{"compound": "Ta5VSe4", "space_group": "Cmmm", "method": "r2SCAN+rVV10", "mean distance from V to its 10 nearest neighbours [Å]": 2.792}